{"compound": "Mo₃Pd", "space_group": "Pm-3n", "method": "TM", "enthalpy of formation [eV per atom]": 0.09}
{"compound": "La9Fe2Sn3", "space_group": "P-3m1", "method": "DFT-PBEsol", "enthalpy of formation [eV per atom]": -0.42}
{"compound": "corundum-type divanadium trioxide", "method": "r2SCAN+rVV10", "near-Fermi-level density of states (DOS, window half-width ≈ 0.2 eV) [states/eV per atom]": 0.519, "spin polarization around the Fermi energy [%]": 100, "maximum spin magnetic moment on a single atom [Bohr magnetons]": 1.900, "measured": "ordered moment = 1.2 μB (for V)"}
{"compound": "AuGeRhS₄", "space_group": "Imma", "system": "-1.5% biaxial strain in the (100) plane", "method": "DFT-HSE06", "longest Au bond length in the first coordination shell [Å]": 2.443, "(100) out-of-plane strain [%]": 1.318}
{"compound": "AsRhTh", "space_group": "P4/nmm", "method": "DFT-PBEsol", "reflectance at 589 nm [%]": 59.19, "RI at 589 nm": 2.869, "589 nm extinction coefficient": 3.626, "RI at 193 nm": 1.295, "193 nm extinction coefficient": 2.305}
{"compound": "Co5Pd3", "space_group": "R3m", "system": "spins ferromagnetic", "method": "DFT-r2SCAN", "theoretical energy band gap [eV]": 0.00}
{"compound": "As₂Ca₃N₂SrZn₂", "space_group": "Pm", "method": "DFT-HSE06", "theoretical energy band gap [eV]": 1.51}
{"compound": "Cu₃FeHf₄", "space_group": "P4/mmm", "method": "DFT-r2SCAN", "near-Fermi-level density of states (DOS, window half-width ≈ 0.2 eV) [states/eV per atom]": 0.708, "spin polarization around the Fermi energy [%]": 4.24, "arithmetic mean of the Voigt and Reuss shear moduli [GPa]": 50.22, "VRH Young's modulus [GPa]": 134.5, "elastic stiffness constant C11 [GPa]": 208.0, "elastic stiffness constant C12 [GPa]": 103.0}
{"compound": "AlAuZr₂", "space_group": "I4/mmm", "method": "DFT-r2SCAN", "near-Fermi-level density of states (DOS, window half-width ≈ 0.2 eV) [states/eV per atom]": 0.914, "average Fermi velocity [10⁵ m/s]": 4.115}
{"compound": "Bi2WO6", "space_group": "C2/m", "system": "-4.5% uniaxial strain along [010], other dimensions held", "method": "GW (G0W0@r2SCAN)", "theoretical lowest direct band-gap energy E_dir [eV]": 3.391}
{"compound": "Eu₂FH₃", "space_group": "P-3m1", "method": "DFT-PBEsol", "incompressibility [GPa]": 58}
{"compound": "Cl₆Fr₂Hf", "space_group": "P-3m1", "method": "DFT-PBEsol", "enthalpy of formation [eV per atom]": -2.04}